rev-vdW-DF2 predicts that the band of the Y-O stretch of OH bonded to Y (one mode per cell) at the reacting site before the step Y-O-H* + HfCl4 → Y-O-HfCl3* + HCl (earlier: YCp3 binds at O-H and loses Cp as CpH, then H2O replaces the grafted group's Cp with OH, releasing CpH (twice)) on OH-terminated α-cristobalite SiO2(101) with 4.9 single Si-OH groups per nm² (1.6 nm² supercell) (remark: not checked against measurements; one OH had gained or lost an atom beforehand, which the equation doesn't show; less sure, as it couples to atoms that were held) has an infrared intensity (per cell, field normal to the surface) of 130 km/mol.